Calculations on Ti(NH3)Cp adsorbed on N/Ti-terminated TiN(100) with rev-vdW-DF2 yield a shortest Ti–N bond length between adsorbate and surface of 1.94 angstrom, a shortest bond from adsorbate Ti to surface Ti of 2.90 angstrom, a max. Ti-C bond length (adsorbate) of 2.41 angstrom, a maximum C-C bond length within the adsorbate of 1.44 angstrom and a r(Ti–N) within the adsorbate of 2.25 angstrom.